- Th2AsI2 (#164): r2SCAN+rVV10 interband ε_2 averaged over 800–2500 nm 7.7
- ZrNi2Al3 (P6/mmm): r2SCAN interband ε_2 averaged over 800–2500 nm 20
- TaW2 (Cmcm): r2SCAN interband ε_2 averaged over 800–2500 nm 36
- Sc2Rh3Ga2 (C2/m): r2SCAN interband ε_2 averaged over 800–2500 nm 29
- LuTiGe (#129): r2SCAN interband ε_2 averaged over 800–2500 nm 20
- Ti2CrAu (#123): r2SCAN interband ε_2 averaged over 800–2500 nm 29
- ScNi2Al4 (#62): r2SCAN interband ε_2 averaged over 800–2500 nm 36
- La6CoIr2Pd (#146): r2SCAN interband ε_2 averaged over 800–2500 nm 34
- HoPtIn (P-62m): r2SCAN interband ε_2 averaged over 800–2500 nm 23
- BaCoZnGa2 (#123): r2SCAN interband ε_2 averaged over 800–2500 nm 12
- BaCeCuS4 (#11): r2SCAN interband ε_2 averaged over 800–2500 nm 11
- Sr2Ru2Ga2C (#12): r2SCAN interband ε_2 averaged over 800–2500 nm 22
- Ba3Pt2As4 (#12): r2SCAN+rVV10 interband ε_2 averaged over 800–2500 nm 9.5
- Cu3Ag (#12): r2SCAN interband ε_2 averaged over 800–2500 nm 5.1
- La4NTeSe2 (Cmcm): r2SCAN+rVV10 interband ε_2 averaged over 800–2500 nm 18
- SrRhGa4 (Pmma): r2SCAN interband ε_2 averaged over 800–2500 nm 21
- PdCu2 (C2/m): r2SCAN interband ε_2 averaged over 800–2500 nm 22
- PdPtIn (#12): r2SCAN interband ε_2 averaged over 800–2500 nm 27
- NbTcP (#62): r2SCAN interband ε_2 averaged over 800–2500 nm 46
- Pt3AgP (#12): r2SCAN interband ε_2 averaged over 800–2500 nm 33
- Pt5Au3 (#47): r2SCAN interband ε_2 averaged over 800–2500 nm 48
- Y2Pt9Bi (#123): r2SCAN interband ε_2 averaged over 800–2500 nm 35
- La2Rh3AuSb4 (#115): r2SCAN interband ε_2 averaged over 800–2500 nm 25
- Pd5AgAs (P4/mmm): r2SCAN interband ε_2 averaged over 800–2500 nm 35
- HfPdPtZn (I-4m2): r2SCAN interband ε_2 averaged over 800–2500 nm 38
- Sc2BiS (#160): r2SCAN interband ε_2 averaged over 800–2500 nm 17
- Ag3TeSe2 (C2/m): r2SCAN+rVV10 interband ε_2 averaged over 800–2500 nm 15
- MgHfAu4 (#12): r2SCAN interband ε_2 averaged over 800–2500 nm 21
- HoPtGe (#62): r2SCAN interband ε_2 averaged over 800–2500 nm 20
- Ti3Ni2RhGa3 (#189): r2SCAN interband ε_2 averaged over 800–2500 nm 27
- Cu6Au5Ge (#71): r2SCAN interband ε_2 averaged over 800–2500 nm 48
- Ni5AuAl6 (#65): r2SCAN interband ε_2 averaged over 800–2500 nm 4.3